{"compound": "NbMo2Si6", "space_group": "#21", "method": "DFT (PBEsol)", "density of states within about 0.2 eV of the Fermi level [states/eV per atom]": 0.280, "shear modulus (Hill average) [GPa]": 160.1, "Young's modulus (Hill average) [GPa]": 382.6, "Poisson's ratio (Hill average)": 0.195, "longitudinal speed of sound in a polycrystal [km/s]": 8.284, "transverse speed of sound in a polycrystal [km/s]": 5.101}
{"compound": "PbSnSSe", "space_group": "R3m", "method": "DFT (LDA)", "shear modulus (Hill average) [GPa]": 35.70, "Young's modulus (Hill average) [GPa]": 89.56, "elastic constant C11 [GPa]": 107.6, "elastic constant C12 [GPa]": 30.44, "elastic constant C13 [GPa]": 46.00, "elastic constant C33 [GPa]": 87.00}